AgNiCo4S8 (space group F-43m, #216) by r2SCAN -> maximum local moment m_max 1.03 μB, saturation magnetisation μ_0M_s 0.00 T, abs(P(EF)) 0.00 %, energy of the lowest non-ferromagnetic order relative to the ferromagnetic state -55 meV per magnetic atom
NaMoO3 (space group Im-3) by r2SCAN -> heat of formation -2.20 eV/atom
MgZr16CdC8Te6 (space group Pm, #6) by r2SCAN -> V/N 18.3 Å3/atom
BaAg2SiS4 (space group I-42m, #121) by HSE06 -> heat of formation -1.04 eV/atom
Ag3ZnO4 (space group R-3m, #166) by r2SCAN+rVV10 -> V/N 17.7 Å3/atom
Co15RuAl15B (space group Pc, #7) by r2SCAN -> density ρ 6.47 g cm⁻³, atomization energy per atom 4.77 eV/atom, density of states at the Fermi level 0.158 per eV per atom
MgAl2SiN4 (space group Pmn21, #31) by HSE06 -> calculated direct band gap 5.82 eV
Rb6BaCa4Zr3O14 (space group C2, #5) by an optimally tuned hybrid (PBE-based) -> tuned percentage of short-range HF exchange 26.6 %, spread Ω of the Wannier function used in the optimal tuning 1.27 Å²
CsCuHfSe3 (space group P21/m) by HSE06 -> V/N 28.0 Å3/atom
KTlLa2Se4 (space group P2/m, #10) by r2SCAN+rVV10 -> calculated direct band gap 2.27 eV
Pb8Zr5Ti3O24 (space group Pm, #6), (010) facet by r2SCAN (remark: from the mean of two faces 0.4 eV apart; a learned potential puts a cut that couldn't be used 0.09 J/m² lower) -> semilocal EA 2.50 eV, semilocal ionization energy 5.46 eV
TlBa2NbO6 (space group Fm-3m, #225), (210) facet by r2SCAN -> surface energy 1.04 J m⁻²